compound	system	functional	remark	result
Yb-substituted Pbca ZrO2 (antipolar orthorhombic), Yb/(all cations) = 6.25%, compensating O vacancy site fraction = 1.56%	stress-free, one quasi-random Zr30Yb2O63 cell	r²SCAN+rVV10	-	effective coordination number of Yb 6.4; mean bond length of Yb 2.230 Å; effective coordination number of Zr 6.7; mean bond length of Zr 2.147 Å; effective coordination number of O 3.4; mean bond length of O 2.149 Å
amorphous InGaZnO4	In atom (bonded to 5 O; 3.30 Å from the defect) at an O vacancy holding one H (charge +1; as H on metal; the missing O was bonded to 1 Ga and 2 Zn; nearest metals Zn at 1.9 Å, Zn at 2.1 Å, Ga at 2.1 Å, Zn at 2.8 Å and In at 3.3 Å)	DFT-r2SCAN	such values missed their lab check, which had only other elements; a learned potential made the glass; includes a lasting rearrangement of the glass	quadrupole coupling C_Q of ¹¹⁵In -230 MHz; field-gradient asymmetry η 0.32
gaseous SiI(NMe2)2⁻	singlet, anion of: bis(dimethylamido)iodosilicon	ωB97X-D3(BJ)	-	Hirshfeld charge on the Si atom 0.06 e; Hirshfeld charge on the I atom -0.51 e; Hirshfeld charge on each dimethylamido ligand -0.28 e
gas-phase reaction Zr(nPr)Cl3 → ZrCl3 + nPr	-	a collision-limit estimate on CCSD(T)//PBE0-D3(BJ)	not checked against measurements	log10 of an upper bound on the high-pressure rate constant in s⁻¹ (200 °C) -11.8; log10 of an upper bound on the high-pressure rate constant in s⁻¹ (300 °C) -6.4; log10 of an upper bound on the high-pressure rate constant in s⁻¹ (400 °C) -2.6
AlN(10-10) with coadsorbed NH2 (one on each surface Al) and H (one on each surface N)	etch step *Al + *NH2 + HF(g) + HF(g) → *Al-F + HF(g) + NH3(g) (HF turning NH2 into NH3, with a second HF as the proton's relay), 0.93 nm² cell	r²SCAN+rVV10	the saddle covers only a later part of the step	zero-point correction to the activation barrier (from the start of the path) 0.02 eV; zero-point correction to the transition-state energy (relative to the separated reactants) 0.23 eV
otherwise hydrogen-terminated Si(110) surface	band of the Si-C stretch of CH3 bonded to Si (mixed with the wag of SiH2 bonded to C and Si; one mode per cell) at the reacting site after the step SiH3CH3(g) → SiH2CH3* + H* (at two bonded surface atoms (bare Si and bare Si)), 1.3 nm² cell	r²SCAN+rVV10	not checked against measurements; this method's intensities are noisy on Si and Ge, and weak ones by twofold or more; the product may have lower forms	infrared intensity (per cell, field normal to the surface) 22 km/mol
C11b MoSi2(110)/C11b MoSi2(110) contact with 11 atomic layers of Ta-terminated B1 TaN(111) inserted at the interface	listed from the bottom up, matched at 3:7:3 surface cells, strained by up to 3.3%, each crystal's close-packed rows turned from the last one's by 19° then 19°	PBEsol + Landauer transport	the same calculation in r2SCAN missed its lab check on sharp joins of pure metals; an idealized interface; sensitive to the cell, as the crystal has few channels; a lower structure may exist	specific resistance 12.7 fΩ m²; mean electron reflection probability 61.1 %; Landauer conductance per area 0.04820 ×10¹⁵ S/m²
bare NiAl(110)	C atom (bonded to 2 H, N and C) of intact adsorbed HNEtMe, coverage 1.08 per nm²	PBEsol ΔSCF on r²SCAN+rVV10 geometries	not checked against measurements; the hole is probably overscreened in this small cell	core-level C 1s binding-energy shift (relative to C bonded to 2 H, N and C in gaseous HNEtMe, after adding the adsorbate-free surface's work function) -0.51 eV